Calculated properties

formula & space group & theory & formation enthalpy [eV per atom] & measured \\
\hline
Li₂MoO₄ & Pmn2₁ & r2SCAN+rVV10 & -2.29 & Li2MoO4 (R-3): formation enthalpy = -363.36 kcal/mol (298 K) \\
Na2PdP2O7 & Imm2 & r2SCAN+rVV10 & -2.05 & - \\
Ca₅Ga₂As₆ & Pbam & r2SCAN & -1.13 & - \\
Sr₂PbMoO₆ & R3 & r2SCAN & -2.45 & - \\
LiGa₂SbO₆ & R3 & PBE & -1.70 & - \\
Tl₂SrO₂ & R3̄m & HSE06 & -1.42 & - \\
tetragonal CdP₂ & - & r2SCAN & -0.20 & - \\
chalcopyrite CdGeAs2 & I-42d & r2SCAN & -0.15 & formation enthalpy = -64.8 kJ/mol \\